Calculated properties

When CsNiUTe₃ (space group Cmcm, No. 63) is calculated with r2SCAN+rVV10, the normalized first moment of the occupied U 5f projected density of states about E_F is -0.61 eV, the per-atom electron population of the occupied Te(5s) states is 1.7, the normalized first moment of the occupied Te 5s projected density of states about E_F is -10.99 eV, the per-atom electron population of the occupied Te(5p) states is 4.5 and the normalized first moment of the occupied Te 5p projected density of states about E_F is -2.59 eV.
We ran r2SCAN+U+rVV10 on PbMoBr₆ (space group C2/m, No. 12) and found that its ⟨q_Bader⟩(Pb) is 1.24 e, its ⟨q_Bader⟩(Mo) is 1.56 e and its ⟨q_Bader⟩(Br) is -0.47 e.
When Cs₂PaSeI₅ (space group I4mm, No. 107) is calculated with r2SCAN+rVV10, the ⟨q_Bader⟩(Cs) is 0.84 e, the ⟨q_Bader⟩(Pa) is 2.11 e, the ⟨q_Bader⟩(Se) is -0.88 e and the ⟨q_Bader⟩(I) is -0.58 e.
When FrTi₂Br₇ (space group P2₁/m, No. 11) is calculated with r2SCAN+U+rVV10, the calculated band gap is 1.88 eV.